First-principles data

With r²SCAN+rVV10, we obtain for Sr4Hf3O10 in I4/mmm a formation energy of -3.6 eV per atom.
With DFT (r2SCAN), we obtain for the (101) surface of Fe2CoPt in P4/mmm a work function of 4.5 eV.
Calculations on La3Ru2P2O4 in I4/mmm (spin-orbit: if heavy) with DFT (r2SCAN) yield a phonon-limited resistivity at 300 K along the best direction of 20.46 μΩ cm, a ratio of the highest to the lowest resistivity by direction of 936.75, a phonon-limited resistivity at 77 K by Ziman's formula in r2SCAN, with any correction for spin-orbit coupling of 3.19 μΩ cm, a rise of the phonon-limited resistivity with temperature at 300 K in r2SCAN, with any correction for spin-orbit coupling of 0.406 % per K, a Drude lifetime of the electrons at 300 K in r2SCAN, with any correction for spin-orbit coupling of 25.1 fs and a plasma energy in r2SCAN, with any correction for spin-orbit coupling of 2.52 eV.
Calculations on a (111̄)-oriented AlSb(BO₃)₂ surface in C2, #5 with r²SCAN+rVV10 yield a surface energy of 0.9 J/m².
With DFT (r2SCAN), we obtain for Ba5Nb4O15 in P-3m1 an electronic permittivity by r2SCAN of 4.64.
With r²SCAN+rVV10, we obtain for KBaBi in P6₃/mmc, #194 a magnetic moment of 0.0 μB per atom.
With hybrid DFT (HSE06), we obtain for AlSi₃C₃N in R3m, #160 a complexity factor of the holes in HSE06 of 3.2, a hole mass in HSE06, in the lightest direction of 0.81 mₑ, a least vertical distance from the holes' band to the next, near its edge, in HSE06 of 0.01 eV, an assured complexity factor of the holes in HSE06 of 3.2 and an assured density-of-states mass of the holes in HSE06 of 2.63 mₑ.
With DFT (r2SCAN), we obtain for a (110)-oriented LiRu₂Si surface in Fm3̄m, #225 a surface energy of 1.9 J/m².
Calculations on Cu₆Cd₃Sb₄Se₁₂ in R3, #146 with DFT (r2SCAN) yield a volume of 25 Å³ per atom.
With DFT (r2SCAN), we obtain for HfSiAs in P4/nmm, #129 a bulk modulus of 131 GPa.
Calculations on Ba₄As₂Se in I4̄2d, #122 (temperature: 600, bands: hse06, carriers: holes, doping: 19) with strained cells' levels (r²SCAN, without spin-orbit coupling) yield a holes' deformation potential of 1.4 eV.
Calculations on FeTiO₃ in Cc, #9 with r²SCAN+U yield a bulk modulus of 180 GPa. Experimentally, FeTiO3 (ilmenite, R-3) has a bulk modulus of 177 GPa (isothermal, K' fixed at 4, high-pressure X-ray diffraction).